First-principles data

r²SCAN run on rhombohedral Hf2Mn3Fe (space group R-3m, #166) finished: density of states within about 0.4 eV of the Fermi level = 0.841 states/eV per atom, spin polarisation near the Fermi level = 25.11 %, largest spin moment on one atom = 2.002 μB
r2SCAN+SOC run on triclinic La3Ga3Al (space group P-1, #2), neutral La vacancy (next to 7 Ga and 4 La), cell size N_atoms = 28 finished: density of states within about 0.4 eV of the Fermi level = 0.662 states/eV per atom
HISS run on orthorhombic Ti2TaPt3 (space group Imma, #74), Nb incorporated on the Ti sublattice (next to 8 Pt, 2 Ta and 2 Ti), substitution level 1/12 finished: density of states within about 0.4 eV of the Fermi level = 0.518 states/eV per atom
LDA run on rhombohedral BaMg2Au (space group R3m, #160) finished: density of states within about 0.4 eV of the Fermi level = 0.734 states/eV per atom
HSE06+D3(BJ) run on trigonal ordered Hf0.5Ti0.5SeTe (space group P3m1, #156), Sb incorporated on the Te sublattice (site 1 of 4), substitution level 1/12 finished: density of states within about 0.4 eV of the Fermi level = 0.260 states/eV per atom
GGA-PBEsol run on NbMo2Se4Te2, nanosheet finished: density of states within about 0.4 eV of the Fermi level = 0.439 states/eV per atom
HSEsol run on Ta8Zn (space group I4/mmm), neutral O interstitial, 27-atom cell finished: density of states within about 0.4 eV of the Fermi level = 0.665 states/eV per atom
r²SCAN run on Hf2ZrNi2Si3 (space group C2/m), Ag substituting for Ni (site 1 of 2), 1 in 12 finished: density of states within about 0.4 eV of the Fermi level = 0.471 states/eV per atom